r2SCAN+rVV10 gives Sr2GeSe4(010) on top of Ta3N5(001) a work of separation of 0.86 J/m^2, a minimum interfacial distance of 2.53 Å and an interface dipole potential step ΔV of -0.60 eV. r2SCAN+rVV10 gives Sc2Se3(001) on top of Ar(100) a work of separation of 0.15 J/m^2, a minimum interfacial distance of 3.13 Å and an interface dipole potential step ΔV of 0.65 eV. r2SCAN+rVV10 predicts that YB4(100) on top of PbBi2S4(100) (remark: this method failed a lab check: work of separation) has a work of separation of 2.23 J/m^2. r2SCAN+rVV10 predicts that Fm-3m Cu(111) on Cmcm SnSe(010) (remark: this method failed a lab check: work of separation) has a work of separation of 1.13 J/m^2. r2SCAN+rVV10 gives Ag(111) deposited on B-terminated Ta2B(001) a work of separation of 2.67 J/m^2, a Wad (capped at 2γ_metal) of 2.48 J/m^2, a contact angle θ of 0 ° and a film–substrate separation of 1.85 Å. r2SCAN+rVV10 gives C2/c Bi2Se3O10(100) on I41/a BaWO4(112) a work of separation of 0.59 J/m^2, a minimum interfacial distance of 2.46 Å and an interface dipole potential step ΔV of 1.25 eV. r2SCAN+rVV10 gives Pd(111) deposited on anatase-type TiO2(101) (remark: this method failed a lab check: a work of adhesion's change between two substrates) a work of separation of 0.93 J/m^2, a Wad (capped at 2γ_metal) of 0.93 J/m^2 and a contact angle θ of 120 °. r2SCAN+rVV10 predicts that Fe(110) on GaPO4(01−12) (berlinite structure) (remark: this method failed a lab check: a work of adhesion's change between two substrates) has a work of separation of 1.78 J/m^2, a Wad (capped at 2γ_metal) of 1.78 J/m^2 and a contact angle θ of 112 °. r2SCAN+rVV10 predicts that LaRh(010) on top of InS(100) (remark: this method failed a lab check: work of separation) has a work of separation of 1.95 J/m^2. r2SCAN+rVV10 gives LaMg3(100) on top of Bi2Te2S(0001) (remark: this method failed a lab check: work of separation) a work of separation of 1.76 J/m^2. r2SCAN+rVV10 gives Pb2ZrTiO6(110) [perovskite (100)] on top of orthorhombic SrZrO3(010) a work of separation of 2.90 J/m^2, a minimum interfacial distance of 1.92 Å and an interface dipole potential step ΔV of 1.59 eV. r2SCAN+rVV10 gives R-3m CaCN2(11-20) on I-42d AgInSe2(101) a work of separation of 0.81 J/m^2, a minimum interfacial distance of 2.25 Å and an interface dipole potential step ΔV of -1.88 eV.